Calculated properties

niobium mercury chloride Nb2HgCl6 (C2/m, no. 12) by rVV10 -> bulk modulus K 23 GPa
sodium thallium chloride Na2TlCl3 (Immm, no. 71) by HSE06 -> bulk modulus K 21 GPa
Sr2SeF2 (I4/mmm, no. 139) by PBEsol -> bulk modulus K 55 GPa
titanium nickel platinum germanide Ti4Ni3PtGe4 (P-43m, no. 215) by PET-OMAD-S (machine-learned potential) -> bulk modulus K 147 GPa
indium scandium oxide InScO3 (P63/mmc, no. 194), using the InGaO3 cell parameters by PET-OMAD-S (machine-learned potential) -> bulk modulus K 243 GPa
Mo-Ni compound MoNi4 (R-3m, no. 166) by MACE-MPA-0 (machine-learned potential) -> bulk modulus K 215 GPa
Rh-In-Sn compound RhInSn (Ima2, no. 46) by MACE-MPA-0 (machine-learned potential) -> bulk modulus K 90 GPa
copper silver aluminum sulfide Cu2AgAlS4 (I-42m, no. 121) by PET-OMAD-S (machine-learned potential) -> bulk modulus K 82 GPa